Calculated properties

With PBE+rVV10L, we obtain for TiSi (space group Cmmm, No. 65) (-2.4% uniaxial strain along [001]) (remark: doubtful) a total energy per atom referenced to zero strain of 4.578 meV atom⁻¹.